formula & system & theory & remark & smallest pseudocubic lattice constant [angstrom] & middle pseudocubic lattice parameter [angstrom] & max(a$_{pc}$, b$_{pc}$, c$_{pc}$) [angstrom] \\
\hline
non-polar orthorhombic (Pbcn) HfO2 with uncompensated vacancies on 1.56% of the O sites & clamped to the polar phase's (001) plane at -2% biaxial strain, in its own lowest orientation, Hf32O63 cell & r²SCAN+rVV10 & not checked against measurements & 4.916 & 5.125 & 5.709 \\